Simulation summary

Li2 Sb1 (space group P-62c, no. 190) by r2SCAN, for the best-conducting or the mean polarisation (remark: above a zero of ε1 at 1.07 eV that is too damped to count) → lowest plasmon resonance energy (max-conductivity or avg. polarization) 13.28 eV
Pd1 Po2 Tl2 (space group Pbam, no. 55) by r2SCAN+rVV10, for the best-conducting or the mean polarisation → lowest plasmon resonance energy (max-conductivity or avg. polarization) 12.49 eV
In1 Sr1 (space group Pm-3m, no. 221), wavelength: 532, thickness: 10 by PBEsol, for the best-conducting or the mean polarisation → lowest plasmon resonance energy (max-conductivity or avg. polarization) 9.74 eV
MgPd2Al (space group Fm-3m) by r2SCAN, for the best-conducting or the mean polarisation → lowest plasmon resonance energy (max-conductivity or avg. polarization) 15.93 eV
In1 Te1 Tl1 (space group P-3m1, no. 164), wavelength: 633, thickness: 10 by r2SCAN+rVV10, for the best-conducting or the mean polarisation → lowest plasmon resonance energy (max-conductivity or avg. polarization) 5.76 eV, interband onset energy (interband ε₂ = 1, best-conducting or average polarisation) 0.49 eV
Ge4 Li3 Mg4 (space group P-43m, no. 215) by r2SCAN, for the best-conducting or the mean polarisation → lowest plasmon resonance energy (max-conductivity or avg. polarization) 2.52 eV
Al1 C2 Sc1 Ta2 (space group P6_3/mmc, no. 194), wavelength: 633, thickness: 10 by PBEsol, for the best-conducting or the mean polarisation (remark: above a zero of ε1 at 1.00 eV that is too damped to count) → lowest plasmon resonance energy (max-conductivity or avg. polarization) 20.18 eV
S7 Sc2 Zr3 (space group C2/m, no. 12), wavelength: 633, thickness: 200 by PBEsol, for the best-conducting or the mean polarisation (remark: above a zero of ε1 at 1.69 eV that is too damped to count) → lowest plasmon resonance energy (max-conductivity or avg. polarization) 19.51 eV
Ca2 P3 Pd4 (space group I-4m2, no. 119) by r2SCAN, for the best-conducting or the mean polarisation (remark: above a zero of ε1 at 2.11 eV that is too damped to count) → lowest plasmon resonance energy (max-conductivity or avg. polarization) 15.01 eV
Hf3 Mg4 Rh8 Ti1 (space group Pm-3m, no. 221), wavelength: 633, thickness: 10 by PBEsol, for the best-conducting or the mean polarisation (remark: above a zero of ε1 at 0.36 eV that is too damped to count) → lowest plasmon resonance energy (max-conductivity or avg. polarization) 15.60 eV
Si1 Y1 Zn1 (space group P6_3/mmc, no. 194) by r2SCAN+rVV10, for the best-conducting or the mean polarisation → lowest plasmon resonance energy (max-conductivity or avg. polarization) 15.01 eV
NaCuP (space group P63/mmc) by r2SCAN+rVV10, for the best-conducting or the mean polarisation → lowest plasmon resonance energy (max-conductivity or avg. polarization) 2.48 eV
Cl5 Na2 Pd1 (space group C2/m, no. 12), wavelength: 633, thickness: 10 by r2SCAN+rVV10, for the best-conducting or the mean polarisation → lowest plasmon resonance energy (max-conductivity or avg. polarization) 2.57 eV, interband onset energy (interband ε₂ = 1, best-conducting or average polarisation) 7.30 eV
Ca1 In1 Sn2 (space group P4/mmm, no. 123), wavelength: 633, thickness: 10 by PBEsol, for the best-conducting or the mean polarisation → lowest plasmon resonance energy (max-conductivity or avg. polarization) 12.19 eV
hafnium tritelluride (space group P2_1/m, no. 11) by r2SCAN+rVV10, for the best-conducting or the mean polarisation (remark: above a zero of ε1 at 2.57 eV that is too damped to count) → lowest plasmon resonance energy (max-conductivity or avg. polarization) 17.89 eV
Ca1 P2 Pd2 (space group I4/mmm, no. 139) by r2SCAN, for the best-conducting or the mean polarisation → lowest plasmon resonance energy (max-conductivity or avg. polarization) 15.34 eV
Cd2 Pd1 (space group Pnma, no. 62) by r2SCAN, for the best-conducting or the mean polarisation (remark: above a zero of ε1 at 2.94 eV that is too damped to count) → lowest plasmon resonance energy (max-conductivity or avg. polarization) 8.53 eV
Ba1 Ga3 Sn1 (space group I4mm, no. 107) by r2SCAN, for the best-conducting or the mean polarisation → lowest plasmon resonance energy (max-conductivity or avg. polarization) 11.87 eV
Ba3 Ge3 H2 (space group C2/m, no. 12), wavelength: 633, thickness: 10 by r2SCAN+rVV10, for the best-conducting or the mean polarisation → lowest plasmon resonance energy (max-conductivity or avg. polarization) 0.99 eV, interband onset energy (interband ε₂ = 1, best-conducting or average polarisation) 0.64 eV
LiHfPd2 (space group Fm-3m) by r2SCAN, for the best-conducting or the mean polarisation (remark: above a zero of ε1 at 2.09 eV that is too damped to count) → lowest plasmon resonance energy (max-conductivity or avg. polarization) 11.01 eV
AlB2-type BaGa2 by r2SCAN+rVV10, for the best-conducting or the mean polarisation (remark: above a zero of ε1 at 0.77 eV that is too damped to count) → lowest plasmon resonance energy (max-conductivity or avg. polarization) 2.01 eV
PdBeSi (space group F-43m) by r2SCAN, for the best-conducting or the mean polarisation → lowest plasmon resonance energy (max-conductivity or avg. polarization) 3.23 eV
Nb5 Sb4 (space group I4/m, no. 87) by r2SCAN, for the best-conducting or the mean polarisation → lowest plasmon resonance energy (max-conductivity or avg. polarization) 19.02 eV
Ca1 P4 Rh6 (space group P-6m2, no. 187), wavelength: 633, thickness: 10 by r2SCAN, for the best-conducting or the mean polarisation → lowest plasmon resonance energy (max-conductivity or avg. polarization) 22.12 eV